First-principles data

According to HSE06 with spin-orbit coupling, BiSbAsTe<sub>3</sub>SI in R3m has a CB-edge spin splitting Δ<sub>c</sub> from HSE06 of 296 meV, a HSE06 linear spin-splitting constant α<sub>CBM</sub> of 4.17 eV Å, a Rashba contribution to the spin texture at the conduction band edge (HSE06) of 100 %, a fraction of the CBM spin texture along a single axis (HSE06) of 50 %, a HSE06 overall share of conduction-band-edge spins along a single axis of 50 % and a valley splitting energy at the top of the valence band with the HSE06 hybrid functional of 0.000 meV.

According to HSE06 with spin-orbit coupling, La<sub>3</sub>TeI<sub>7</sub> in P3m1 has a CB-edge spin splitting Δ<sub>c</sub> from HSE06 of 0.000 meV, a bandgap calculated using HSE06 with SOC of 2.83 eV, a uniaxial share of the spin texture around the valence band maximum, calculated with HSE06 of 50 %, a HSE06 spin splitting at the valence band maximum of 29 meV, a linear spin-splitting coefficient at the valence band maximum (HSE06) of 0.29 eV Å and a Rashba spin-orbit coupling parameter at the bottom of the conduction band in HSE06 of 0.01 eV Å.

At the HSE06 with spin-orbit coupling level, SnC2NH8I2Br in P1 shows a CB-edge spin splitting Δ<sub>c</sub> from HSE06 of 111 meV, a HSE06 linear spin-splitting constant α<sub>CBM</sub> of 1.53 eV Å, a Rashba contribution to the spin texture at the conduction band edge (HSE06) of 63 %, a fraction of the CBM spin texture along a single axis (HSE06) of 92 %, a HSE06 overall share of conduction-band-edge spins along a single axis of 89 % and a valley splitting energy at the top of the valence band with the HSE06 hybrid functional of 0.000 meV.

According to HSE06 with spin-orbit coupling, Ga<sub>16</sub>W<sub>2</sub>O<sub>24</sub>Se<sub>3</sub>S in Pm has a CB-edge spin splitting Δ<sub>c</sub> from HSE06 of 196 meV, a bandgap calculated using HSE06 with SOC of 1.79 eV, a HSE06 spin splitting at the valence band maximum of 522 meV and a valley splitting energy at the top of the valence band with the HSE06 hybrid functional of 522 meV.